First-principles data

Task: estimate the r²SCAN result for the (10-12) surface of Zr5Sn3N in P63/mcm.
Answer: surface energy per unit area 1.53 J m-2

Task: estimate the r²SCAN result for Tm$_2$Zn$_{17}$(01-11) in R-3m.
Answer: surface energy per unit area 1.25 J m-2

Q: What does r²SCAN+U give for FeVMoO$_7$(010) in P-1?
A: The surface energy per unit area is 0.22 J m-2.

Task: estimate the r²SCAN result for K$_3$Tl$_3$Bi$_2$(111) in Cmcm (remark: perhaps lowered by a distortion).
Answer: surface energy per unit area 0.18 J m-2

Task: estimate the r²SCAN result for Sc$_2$Zr$_5$O$_{13}$(3-1-21) in R3.
Answer: surface energy per unit area 1.33 J m-2

Q: What does r²SCAN give for the (110) surface of cubic SrTiO3 in Pm-3m?
A: The surface energy per unit area is 1.22 J m-2.

Task: estimate the r²SCAN result for pyrite-type PdN$_2$(302) (remark: perhaps lowered by a distortion).
Answer: surface energy per unit area 0.49 J m-2

Q: What does r²SCAN give for FeCo(100) in Fd-3m?
A: The surface energy per unit area is 2.75 J m-2.

Q: What does r²SCAN give for the (100) surface of RaZr2O5 in C2/m?
A: The surface energy per unit area is 0.99 J m-2.

Task: estimate the GGA-PBEsol result for the (11-20) surface of Mg5Rh2 in P63/mmc.
Answer: surface energy per unit area 1.17 J m-2

Q: What does r²SCAN give for LaAu$_2$Al$_3$(21-30) in P6/mmm?
A: The surface energy per unit area is 1.22 J m-2.

Q: What does r²SCAN give for NbPt$_2$(110) in Immm?
A: The surface energy per unit area is 1.99 J m-2.